Calculated properties

r2SCAN+rVV10 predicts that an Ir monomer on Co(0001) (unreacted on the surface) (remark: this method missed its lab check) has a binding energy against the free atom (positive if bound) of 5.85 eV.

r2SCAN+rVV10 predicts that a lone Mn adatom on TiN(111) with a complete NH adlayer where the next N atoms would sit (unreacted on the surface) (remark: this method missed its lab check; an idealized termination) has a binding energy against the free atom (positive if bound) of 2.28 eV.

rev-vdW-DF2 predicts that a single Pt adatom on hydroxylated α-Al2O3(0001), with 15.3 bridging OH per nm² (unreacted with the surface) (remark: the same calculation in r2SCAN+rVV10 missed its lab check; the program warned about an electronic state) has a binding energy against the free atom (positive if bound) of 2.03 eV.

r2SCAN+rVV10 predicts that one adsorbed Al atom on the bare (100) surface of MgO (unreacted on the surface) (remark: this method missed its lab check) has a binding energy against the free atom (positive if bound) of 1.47 eV.